Computed values

Fe3MgSn2 [P6/mmm, #191] by HSE06 (remark: doubtful) → average volume per atom 19.1 Å³/atom
Zr2Cu3In2 [R-3m, #166], with the lattice vectors of Zr2Ir3In2 by HSE06 → electronic density of states near the Fermi level (within about 0.2 eV) 0.537 states/eV per atom
W2Cr3Fe [Amm2, #38] by r2SCAN+rVV10 → heat of formation 0.28 eV atom⁻¹
Ga4N3As [Pmm2, #25] by MS0 → average volume per atom 13.7 Å³/atom
Sr4ZnS5 [I4/mmm, #139] by SevenNet-l3i5+D3(BJ) (machine-learned potential) → average volume per atom 25.1 Å³/atom
Lu2OSeF2 [R-3m, #166], ε_biax = +2% in the (11-20) plane by SevenNet-l3i5 (machine-learned potential) → E_strained − E_unstrained 5.423 meV atom⁻¹, mean in-plane stress (negative in compression) 2.775 GPa
ordered Rb0.8Li0.2H [R-3m, #166] by optB88-vdW → average volume per atom 22.6 Å³/atom
Co2AlSi2 [P-3m1], +3% biaxial strain in the (0001) plane, other dimensions held by r2SCAN → electronic density of states near the Fermi level (within about 0.2 eV) 0.328 states/eV per atom, E_strained − E_unstrained 27.63 meV atom⁻¹, mean in-plane stress (negative in compression) 11.31 GPa
Au2MnZrSe4 [Fmm2] by PBEsol → average volume per atom 25.3 Å³/atom
CaMgPH [R-3m, #166] by HSE06 (remark: without LO-TO splitting) → highest-frequency Γ mode without LO–TO splitting 1169 1/cm
LiCuSc2S4 [I-42m] by PBEsol → average volume per atom 21.2 Å³/atom
NbPt2Cu [P4/mmm, #123] by SOGGA → average volume per atom 14.6 Å³/atom
In3Al3Sb2As4 [P3m1] by SG4 → minimum optical phonon frequency ω_min at the Γ point (imaginary modes negative) 27.05 1/cm
Cu2InBSe4 [I-4] by PET-OMAD-S (machine-learned potential) → heat of formation -0.25 eV atom⁻¹
La3H3I2ClBr3 [Cm, #8] by PET-OMat-S+D3(BJ) (machine-learned potential) → minimum optical phonon frequency ω_min at the Γ point (imaginary modes negative) 56.45 1/cm
PdIn [Pm-3m, #221] by WC → average volume per atom 17.2 Å³/atom